First-principles data

formula & space group & method & remark & result \\
\hline
La3HfBi5 & P63/mcm & r2SCAN+rVV10 & - & total DOS at the Fermi energy calculated with SOC 0.39 per eV per atom \\
RbTaWO$_{6}$ & Ima2, #46 & r²SCAN & - & cohesive energy with SOC 6.35 eV atom⁻¹ \\
Sr$_{4}$BiO$_{7}$ & P2$_{1}$, #4 & r²SCAN & - & bulk modulus 87 GPa \\
C$_{10}$H$_{7}$NS & P$\bar{1}$, #2 & r2SCAN+rVV10 & - & ratio of bulk modulus to shear modulus 2.32; P-wave velocity V$_{P}$ 3.52 km s⁻¹; sound velocity v$_{T}$ (shear mode) 1.84 km s⁻¹; mean sound speed 2.06 km s⁻¹; T$_{D}$ 278 K; lower limit of lattice thermal conductivity 0.82 W m-1 K-1 \\
Li$_{2}$ZnSe$_{2}$ & P3m1, #156 & r2SCAN+rVV10 & - & E$_{form}$ -1.15 eV atom⁻¹ \\
Sr3Rh2P & R-3c & r²SCAN & - & Sr 4d contribution to N(E$_{F}$) in states per eV per Sr atom 0.24; Rh 4d contribution to N(E$_{F}$) in states per eV per Rh atom 0.61; P 3p contribution to N(E$_{F}$) in states per eV per P atom 0.55 \\
MnPd$_{5}$Al$_{2}$ & I4/mmm, #139 & r²SCAN & metallic, and in good metals electrons carry most of the heat & ratio of bulk modulus to shear modulus 2.71; P-wave velocity V$_{P}$ 5.11 km s⁻¹; sound velocity v$_{T}$ (shear mode) 2.54 km s⁻¹; mean sound speed 2.85 km s⁻¹; T$_{D}$ 348 K; lower limit of lattice thermal conductivity 0.95 W m-1 K-1 \\
Au$_{4}$Zn$_{2}$In & R$\bar{3}$m, #166 & r²SCAN & - & unscreened Drude plasma frequency ħω_p 7.47 eV; minimum Drude plasma frequency over polarization directions 6.71 eV; lowest volume plasmon energy E$_{p}$ 10.74 eV; negative of the ratio of the real to the imaginary part of the permittivity at 633 nm 2.1; total solar absorptance of an opaque surface 17 %; daylight transmittance of a 10 nm film 27 % \\